Simulation summary

Q: What does PBE0-D3(BJ) on r2SCAN+rVV10 geometries give for the reaction Si-CH3 + NH3 → Si-NH2 + CH4 of one molecule with one Si-CH3 bond in hydrogenated amorphous silicon carbonitride (SiCN:H) with 39% H (modelled as Si36N22C28H54) (at one 1.87 Å bond picked as typical, with the attacked Si bonded to 1 N and 3 C, and the leaving C to 3 H and 1 Si at angles of 105°, 113° and 116° to the bond) (remark: not checked against measurements; the glass is a bond-switching model)?
A: The energy of the pre-reaction complex relative to the gas-phase molecule and the bare glass is 1.33 eV.